Calculated properties

r2SCAN+rVV10 predicts that the reaction PH3(g) → PH2* + H* (dissociative adsorption) at the two atoms of one dimer (bare Ge and bare Ge) on clean Si(001)-2×1 (2.36 nm² cell) has a r(P-Ge), bond formed, in the product geometry of 2.33 Å and a r(H-Ge), bond formed, in the product geometry of 1.53 Å.
PBEsol on r2SCAN geometries predicts that Rh at an Ta site in a-Ta₃₉Al₁₄N₄₇ (mean over sites) (remark: not checked against measurements; a learned potential made the glass) has a substitutional defect formation energy (bulk Rh and bulk Ta reservoirs) of 1.64 eV.
scalar-relativistic CCSD(T) predicts that an isolated pair of neutral Ga and I atoms (lowest electronic state found, relative to the separate atoms) (remark: not checked against measurements) has a pair interaction energy at an interatomic distance of 2.2 Å of -2.782 eV.
ωB97M-V//ωB97X-D3(BJ) gives gaseous Rh(O)H2⁺ (triplet, rearranged, cation of: dihydridooxorhodium) a relative electronic energy of the quintet state (triplet = 0) of 0.60 eV.
rev-vdW-DF2//r2SCAN+rVV10 predicts that the reaction [C5H7O2]* + HfCp(OMe)3 → OMe* + [C5H7O2]Hf(C5H5)(OMe)2 (HfCp(OMe)3 = (cyclopentadienyl)trimethoxohafnium) at a full inhibitor layer of acetylacetone (enol) (bound by Hacac + NH2* → C5H7O2* + NH3; 3.4 per nm²), less one molecule per cell, on amorphous Si₃N₄, surface groups: 4.3 NH₂/nm² + 4.3 NH/nm² (1.16 nm² cell) (remark: not checked against measurements; its edge-sharing tetrahedra may be unusually reactive; one patch of a glass that a learned potential made; the slab has a lower form) has an energy of the adsorbed products relative to the separated reactants of -1.60 eV and an overall reaction energy, separated reactants to separated products of -0.56 eV.
HSE06 predicts that Li/In co-substituted wurtzite ZnO with cation-site fractions of 4.17% Li and 4.17% In (stress-free, one quasi-random Zn44Li2In2O48 cell) (remark: not checked against measurements) has a low-frequency dielectric constant for E ⊥ c, clamped cell of 8.25 and a static dielectric constant along c at fixed strain of 9.31.
PBE0-D3(BJ)//ωB97X-D3(BJ) predicts that the removal of one fluorine atom from an isolated MoHF molecule to leave MoH (remark: not checked against measurements) has a bond dissociation energy at 0 K of 4.89 eV.
PBE0-D3(BJ)//ωB97X-D3(BJ) gives the gas-phase electron–SeF₄ collision process yielding the SeF₃⁺ fragment ion, a neutral F atom and 2 free electrons (remark: not checked against measurements) a reaction threshold energy from thermochemistry at 0 K of 12.61 eV.
HSE06 on r2SCAN+rVV10 geometries gives polar orthorhombic (Pca21) Hf0.5Zr0.5O2 with Ti on 6.25% of the cation sites (clamped to the polar phase's (001) plane at 0% biaxial strain, in its own lowest orientation, one quasi-random Hf15Zr15Ti2O64 cell) (remark: not checked against measurements) an E_HOMO − E_HOMO(polar Pca2_1 film), anion-aligned of 0.00 eV and a conduction-band-minimum shift from the polar Pca21 film's value, anion-aligned of 0.00 eV.
r2SCAN on HSE06 geometries gives a P_O center in monoclinic HfO₂ (space group P2₁/c) (charge 0, spin 1/2, on the O site with 3 Hf at a mean 2.08 Å, about C1 symmetry, nucleus: O with 3 Hf at 2.06 to 2.17 Å, 2.59 Å from the atom with the most spin) (remark: this charge is never the stable one; the sign means little, as η is near 1) a ¹⁷O nuclear quadrupole coupling e²Qq/h of 1.12 MHz.
binary-encounter-Bethe (BEB) theory on Hartree-Fock orbitals with an ωB97M-V threshold predicts that gaseous AlHBr (name: bromohydridoaluminium) (remark: not checked against measurements) has a ⟨σ_ion v⟩ for Maxwellian electrons at kT_e = 2 eV of 5e-16 m³/s, a ⟨σ_ion v⟩ for Maxwellian electrons at kT_e = 3 eV of 3.2e-15 m³/s, a ⟨σ_ion v⟩ for Maxwellian electrons at kT_e = 5 eV of 1.7e-14 m³/s and a ⟨σ_ion v⟩ for Maxwellian electrons at kT_e = 10 eV of 7.2e-14 m³/s.
B2GP-PLYP-D3(BJ)//ωB97X-D3(BJ) predicts that gaseous Al(SH)2 (name: bis(sulfanyl)aluminium) (remark: not checked against measurements) has a vertical ionization energy of 7.96 eV, an adiabatic ionisation potential (AIP) of 7.12 eV, an E(neutral) − E(anion) with both at the neutral equilibrium geometry of 1.45 eV, an adiabatic electron affinity of 1.91 eV and a first VDE of the corresponding monoanion of 2.25 eV.